According to r²SCAN+rVV10, Cu3Pd4Mn (P4/mmm) (remark: not the ground state) has a mean density of states in a window of roughly ±0.4 eV centred on E_F of 0.364 states/eV per atom, a spin polarisation near the Fermi level of 0.49 % and a maximum spin magnetic moment on a single atom of 4.202 μ_B.
At the DFT-PBEsol level, a Nb-for-Ta substitution in W5Ta3 (Im-3m) (substitution level 1/12) shows a mean density of states in a window of roughly ±0.4 eV centred on E_F of 0.527 states/eV per atom.
According to hybrid DFT (HSE06), a neutral vacant Ti site (5-fold site) in ordered Ti5Ge1.5Si1.5 (P-62m) (32 atoms/cell) has a mean density of states in a window of roughly ±0.4 eV centred on E_F of 0.444 states/eV per atom.
According to BEEF-vdW, a neutral Sb vacancy (next to 2 Fe and 8 Zr) in Zr10FeSb5 (C2) (32-atom cell) has a mean density of states in a window of roughly ±0.4 eV centred on E_F of 1.032 states/eV per atom, a spin polarisation near the Fermi level of 2.07 % and a maximum spin magnetic moment on a single atom of 1.826 μ_B.
At the rev-vdW-DF2 level, a neutral Ag-on-Mg antisite in CuAgIrY3Mg3 (P3) (27 atoms/cell) shows a mean density of states in a window of roughly ±0.4 eV centred on E_F of 0.729 states/eV per atom.
At the DFT (LDA) level, a neutral W-on-Mo antisite (site 7 of 7) in ordered W0.25Mo1.75N (Pmm2) (24 atoms/cell) shows a mean density of states in a window of roughly ±0.4 eV centred on E_F of 0.616 states/eV per atom.
According to hybrid DFT (HSE06), a Ca-for-Ta substitution (site 1 of 2) in IrTa (Pmma) (substitution level 1/12) has a mean density of states in a window of roughly ±0.4 eV centred on E_F of 0.587 states/eV per atom.
According to DFT (r2SCAN), Mg2La3In (C2/m) has a mean density of states in a window of roughly ±0.4 eV centred on E_F of 0.920 states/eV per atom.
According to DFT-PBEsol, Sc3CoCu2 (P4/mmm) has a mean density of states in a window of roughly ±0.4 eV centred on E_F of 0.758 states/eV per atom, a spin polarisation near the Fermi level of -0.34 % and a maximum spin magnetic moment on a single atom of 0.479 μ_B.
At the hybrid DFT (HSE06) level, Ga2NbZr3C2 (P3m1) shows a mean density of states in a window of roughly ±0.4 eV centred on E_F of 0.279 states/eV per atom.
At the DFT (LDA) level, an Ir-for-Co substitution in ZnCoBa2N (P4/mmm) (substitution level 1/6) shows a mean density of states in a window of roughly ±0.4 eV centred on E_F of 0.634 states/eV per atom.
According to DFT-PBEsol, a B-for-C substitution (site 2 of 2) in GaHf4C3 (P6_3/mmc) (substitution level 1/18) has a mean density of states in a window of roughly ±0.4 eV centred on E_F of 0.222 states/eV per atom.
According to DFT (r2SCAN), BiCu2Pd9 (P4/mmm) has a mean density of states in a window of roughly ±0.4 eV centred on E_F of 0.782 states/eV per atom.
At the DFT (r2SCAN) level, Ti2CrGe2 (P4/mbm) shows a mean density of states in a window of roughly ±0.4 eV centred on E_F of 0.509 states/eV per atom.
According to r²SCAN+rVV10, CrSb3S8 (R-3m) has a mean density of states in a window of roughly ±0.4 eV centred on E_F of 0.297 states/eV per atom, a spin polarisation near the Fermi level of -10.90 % and a maximum spin magnetic moment on a single atom of 2.695 μ_B.
At the hybrid DFT (HSE06) level, a neutral vacant C site (site 2 of 3) in NbTa5C6 (P-3m1) (48 atoms/cell) shows a mean density of states in a window of roughly ±0.4 eV centred on E_F of 0.279 states/eV per atom.
According to optB88-vdW, SnVNb14 (P4/mmm) has a mean density of states in a window of roughly ±0.4 eV centred on E_F of 1.177 states/eV per atom.
At the DFT-PBEsol level, a neutral native B interstitial in Pd6B (C2/c) (42 atoms/cell) (remark: doubtful) shows a mean density of states in a window of roughly ±0.4 eV centred on E_F of 0.799 states/eV per atom.
At the OFR2 level, a neutral vacant Si site (8-fold site) in C49-TiSi2 (30 atoms/cell) shows a mean density of states in a window of roughly ±0.4 eV centred on E_F of 0.330 states/eV per atom.
According to DFT (r2SCAN), a neutral vacant Sn site in Sn2In4Au3 (P-3m1) (36 atoms/cell) has a mean density of states in a window of roughly ±0.4 eV centred on E_F of 0.360 states/eV per atom.
According to HSEsol, CdO (Fm-3m) has a mean density of states in a window of roughly ±0.4 eV centred on E_F of 0.009 states/eV per atom.
At the WC level, PtCo7 (Fm-3m) shows a mean density of states in a window of roughly ±0.4 eV centred on E_F of 1.177 states/eV per atom, a spin polarisation near the Fermi level of -65.26 % and a maximum spin magnetic moment on a single atom of 1.825 μ_B.
At the optB88-vdW level, Zn substituting for Hg in Pd5HgP (P4/mmm) (1 in 4) shows a mean density of states in a window of roughly ±0.4 eV centred on E_F of 0.424 states/eV per atom.
According to DFT (r2SCAN), a neutral Ti-on-Hg antisite in CdHg2Ti (P4/mmm) (32 atoms/cell) has a mean density of states in a window of roughly ±0.4 eV centred on E_F of 0.587 states/eV per atom, a spin polarisation near the Fermi level of -6.31 %, a cell spin magnetic moment of 13.19 μ_B and a maximum spin magnetic moment on a single atom of 1.357 μ_B.